| Compound | Case | Theory | Remark | Result |
|---|---|---|---|---|
| GaN | Ga-site Ta, in the q = +2 charge state | r2SCAN meta-GGA | such values missed their lab check, which had only other elements | initial-state Ga 2p BE shift vs. the perfect crystal (avg. of 3 atoms, 3.2 Å from defect center) 0.94 eV; initial-state Ga 2p BE shift vs. the perfect crystal (avg. of 9 atoms, 3.3 Å from defect center) 0.95 eV |
| monoclinic Ga₂O₃ | complex of Ga-site Sn and a Ga monovacancy, -2 charge state, on the gallium site with 4 oxygen neighbors between 1.84 and 1.87 Å | r2SCAN meta-GGA | such values missed their lab check, which had only other elements | initial-state Ga 2p BE shift vs. the perfect crystal (avg. of 4 atoms, 2.9 Å from defect center) -0.58 eV; initial-state Ga 2p BE shift vs. the perfect crystal (avg. of 3 atoms, 3.4 Å from defect center) -0.55 eV; initial-state Ga 2p BE shift vs. the perfect crystal (avg. of 2 atoms, 5.0 Å from defect center) -0.86 eV |